Computed values

Crystal; Case; Functional; Remark; Result
amorphous Al2O3 with 7.2 OH/nm²; "reaction O-H* + MoO2Cl2 → O-MoO2Cl* + HCl at a full inhibitor layer of trimethoxy(phenyl)silane (bound by SiPh(OMe)3 + H* → SiC8H11O2* + CH4O; 1.8 per nm²), less one molecule per cell,, 1.11 nm² cell"; optB88-vdW//r2SCAN+rVV10; "not checked against measurements; one patch of a glass that a learned potential made; the slab has a lower form"; "energy change of reaction from isolated reactants to adsorbed products -1.14 eV; energy of the separated products relative to the separated reactants -0.81 eV"
amorphous InGaZnO4 with 6.9 OH/nm²; reaction O-H* + RuCp2 → O-Ru(C5H5)* + CpH (RuCp2 = bis(cyclopentadienyl)ruthenium), 1.16 nm² cell; optB88-vdW//r2SCAN+rVV10; "not checked against measurements; one patch of a glass that a learned potential made; the slab has a lower form"; "energy change of reaction from isolated reactants to adsorbed products -0.08 eV; energy of the separated products relative to the separated reactants 1.56 eV; reaction energy between isolated reactants and isolated products, surface annealed 1.39 eV; by-product desorption energy 1.65 eV"
amorphous MoO3 with an OH density of 4.1 nm⁻², as a model of native Mo oxide; "reaction [C6H6N]* + Ru(tmm)(CO)3 → [C6H6N]Ru(tmm)(CO)2* + CO (Ru(tmm)(CO)3 = tricarbonyl(trimethylenemethane)ruthenium) at a full inhibitor layer of aniline (bound by aniline + OH* → C6H6N* + H2O; 2.7 per nm²), less one molecule per cell,, 1.46 nm² cell"; HSE06-D3(BJ)//r2SCAN+rVV10; "not checked against measurements; one patch of a glass that a learned potential made"; "energy change of reaction from isolated reactants to adsorbed products 0.57 eV; energy of the separated products relative to the separated reactants 0.86 eV"
amorphous Si3N4 with 4.3 NH2 and 4.3 NH per nm²; reaction N-H* + NiCp2 → N-Ni(C5H5)* + CpH (NiCp2 = bis(cyclopentadienyl)nickel), 1.16 nm² cell; rev-vdW-DF2//r2SCAN+rVV10; "not checked against measurements; its edge-sharing tetrahedra may be unusually reactive; one patch of a glass that a learned potential made; the slab has a lower form"; "energy change of reaction from isolated reactants to adsorbed products -0.18 eV; energy of the separated products relative to the separated reactants 0.79 eV; reaction energy between isolated reactants and isolated products, surface annealed 0.65 eV; by-product desorption energy 0.97 eV"
amorphous HfO2 with 6.7 OH/nm²; reaction Ge2H6 → Ge2H5* + H* (with the H going to the surface's O), 1.19 nm² cell; optB88-vdW//r2SCAN+rVV10; "not checked against measurements; one patch of a glass that a learned potential made; other bonds change too"; adsorbed-product state energy with respect to the isolated reactants (with annealing of the surface) -0.22 eV
bare Ru(0001); "reaction Ru(EtCp)2 → C14H17Ru* + H* (by C-H scission; Ru(EtCp)2 = bis(ethylcyclopentadienyl)ruthenium) at a full inhibitor layer of benzoic acid (bound by PhCOOH → C7H5O2* + ½ H2; 1.9 per nm²), less one molecule per cell,, 1.57 nm² cell"; rev-vdW-DF2//r2SCAN+rVV10; "not checked against measurements; no path to this product was searched; the inhibitors move aside, over an unknown barrier"; energy change of reaction from isolated reactants to adsorbed products -3.02 eV
O-precovered W(110) (θ = 0.5 ML, threefold hollows, 2×1 structure); "reaction Hf(NMe2)4 → C8H23HfN4* + H* (by C-H scission, on the surface's metal atoms; Hf(NMe2)4 = tetrakis(dimethylamido)hafnium) at a full inhibitor layer of aniline (bound by aniline → C6H6N* + ½ H2; 3.5 per nm²), less one molecule per cell,, 1.70 nm² cell"; r2SCAN+rVV10; "not checked against measurements; a product has no bond to the surface, and might desorb"; energy change of reaction from isolated reactants to adsorbed products -0.88 eV
a-SiO2 (F coverage: 4.1 nm⁻²); reaction MoOCl4 → MoOCl3* + Cl* (opening one of the surface's Si-O bonds), 1.45 nm² cell; r2SCAN+rVV10; "not checked against measurements; one patch of a glass that a learned potential made; the slab has a lower form"; energy change of reaction from isolated reactants to adsorbed products -0.48 eV